Simulation summary

compound & case & method & remark & ΔE_B(Co 2p3/2) relative to the substrate line [eV] \\
\hline
pristine Co(0001) & surface Co atom (bonded to 9 Co, and to Cl of the adsorbate; 0.1 Å above the adsorbate-free surface's top heavy atom; one of 6 alike) beside reacted AlMeCl2 (split into CH3Al (on Co) and 2 × Cl (on Co)), surface concentration Γ = 1.19 nm⁻² & RPBE ΔSCF on r2SCAN+rVV10 geometries & its lab check passed, but had no case like this; other products may be lower; about the mean of a spin-split line & -0.21 \\